First-principles data

formula & symmetry & case & theory & result \\
\hline
tetragonal Ag1 Au2 Zn1 & P4mm & - & r2SCAN meta-GGA & ρλ figure of merit for basal-plane transport 9.124 10⁻¹⁶ Ω m²; out-of-plane (c-axis) ρλ product 10.24 10⁻¹⁶ Ω m² \\
TiAs & P63/mmc & at 2.5 GPa & r2SCAN meta-GGA & N(E) within ~0.2 eV of E_F 0.441 states/eV per atom \\